HSE06 on r²SCAN geometries predicts that an O atom (bonded to 2 Ga and 1 Zn; 3.55 Å from the defect) at interstitial H (charge -1; as H on metal; nearest metals Ga at 1.5 Å, Ga at 1.8 Å, Ga at 3.0 Å, Ga at 3.1 Å and Ga at 3.2 Å) in amorphous ternary oxide containing gallium and zinc in a mole ratio of 5 to 1 (remark: such values missed their lab check; a learned potential made the glass; usually not the lowest form at this charge) has an oxygen-17 quadrupolar coupling C_Q of 5.41 MHz.

HSE06 on r²SCAN geometries predicts that an O atom (neighbours Zn at 2.05 Å (which has 5 O), Zn at 2.08 Å (4 O), In at 2.16 Å (5 O), In at 2.16 Å (5 O); 3.47 Å from the defect) at an O vacancy (charge +1; the missing O was bonded to 2 In and 2 Zn; nearest metals In at 1.8 Å, Zn at 1.8 Å, Zn at 2.4 Å, In at 2.4 Å and Zn at 3.7 Å) in a-InGaZnO (In:Ga:Zn = 2:1:3) (remark: not checked against measurements; a learned potential made the glass; it may ionize in a larger cell; this form is never the stable one in HSE06) has a ¹⁷O Fermi contact term of -44.6 MHz, an oxygen-17 principal hyperfine parameter A of smallest magnitude of -34.4 MHz, an intermediate-magnitude ¹⁷O A-tensor principal component of -34.6 MHz and a largest-magnitude ¹⁷O A-tensor principal component of -64.7 MHz.

rev-vdW-DF2 gives Mo(110) with adsorbed Mo(CO)(NO) a r(C–O) within the adsorbate of 1.30 Å, a r(Mo–N) within the adsorbate of 2.09 Å and a r(N–O) within the adsorbate of 1.44 Å.

DFT (r2SCAN) predicts that the Ru_Cu + N_i defect complex in cubic copper [Fm-3m] (108-site supercell, 3.12 Å apart, sharing 3 host neighbours, N beside 6 Cu) has a change in relaxation volume upon pair formation of -0.4 Å3, a maximum host-atom displacement of 0.15 Å, a q_Bader(Ru) of -0.24 e, a minimum Ru-Cu distance of 2.53 Å, a Ru off-site displacement of 0.05 Å and a q_Bader(N) of -1.18 e.

r²SCAN ΔSCF on HSE06 geometries gives a Si atom (bonded to 3 O at 1.58 to 1.63 Å and 1 F at 1.59 Å; bonded to the added F; 4.4 Å into the amorphous SiO2 from the interface) at an O vacancy with added F (charge -1; 3.8 Å into the amorphous SiO2 from the interface) in a stack of SiO2/Si0.75Ge0.25(001) strained to Si (remark: atoms' shifts narrowly missed their lab check; one small model of the interface; the alloy is an ordered stand-in; the frozen core made Si's shifts 12% too large in test molecules) a ΔEB(Si 2p) relative to the same atom in the defect-free system of 0.06 eV.

DFT (LDA) gives a Janus H-WSTe monolayer (Te-W-S, S facing up) on a single WSe2 layer in AbA BaB registry (sites lettered from the bottom, anions in capitals, strained to a common lattice) (remark: not checked against measurements) a valence band maximum with respect to the top-surface vacuum level of -6.022 eV and a conduction-band minimum (CBM) measured from the upper-surface vacuum level of -5.069 eV.

rev-vdW-DF2 gives the band of the antisymmetric C-H stretch of CH3 bonded to Si (2 modes per cell) at the reacting site after the step SiH3CH3(g) → SiH2CH3* + H* (at the two atoms of one dimer (bare Si and bare Si)) on clean Si(001)-(2×1) surface (2.4 nm² cell) (remark: the product may have lower forms) an intensity-weighted band centre (harmonic) of 3015 cm^-1.

ωB97M-V/SMD//B3LYP-D4 predicts that the intermediate in the aqueous cleavage of the Si-Si bond of Si(OH)3-SiH2CH3 (a cluster model of carbon-doped silicon) by OH⁻ (3 further explicit waters, etchant at 1 mol/L, associative path; at this point: adduct) has a Si-Si WBO (bond to leaving group) of 0.86, an intrinsic atomic orbital partial charge on the central silicon atom of 1.50 e and an IAO charge on the leaving Si of 0.50 e.

transition-state theory on ωB97M(2)//PBE0-D3(BJ) gives the gas-phase reaction Hf(vinyl)Cl3 → HfHCl3 + C2H2 (remark: not checked against measurements; the saddle lies below the separated products) a log10 k_uni (s⁻¹) in the high-pressure limit at 200 °C of -6.2, a log10 k_uni (s⁻¹) in the high-pressure limit at 300 °C of -2.8 and a log10 k_uni (s⁻¹) in the high-pressure limit at 400 °C of -0.4.

ωB97M-V//PBE0-D3(BJ) gives the gas-phase reaction ZrI4 + H2S → ZrI3(SH) + HI (remark: not checked against measurements) a reaction enthalpy at 298 K of 50.4 kJ/mol, a ΔG_rxn at 298 K and 1 bar of 43 kJ/mol, a ΔG_rxn at 500 K and 1 bar of 37 kJ/mol and a ΔG_rxn at 700 K and 1 bar of 30 kJ/mol.

hybrid DFT (HSE06) predicts that silicon-site osmium in quartz (silicon dioxide) [P3_221] (net spin 2 μB at charge -2 and 3 μB at charge -3) (remark: an unsure charge correction) has a (2-/3-) level relative to the valence band maximum of 7.24 eV and a (2-/3-) level's depth below the conduction band minimum of 0.58 eV.

rev-vdW-DF2//r²SCAN+rVV10 gives the reaction Zr(NMe2)4 → Zr(NMe2)3* + NMe2* (with further changes of bonds; Zr(NMe2)4 = tetrakis(dimethylamido)zirconium) on hydroxylated m-ZrO2(-111) slab carrying 4.5 bridging OH per nm² (1.33 nm² cell) (remark: r2SCAN+rVV10 missed its lab check on barriers; a lower path may exist) an energy of the transition state with respect to the separated reactants of -1.05 eV.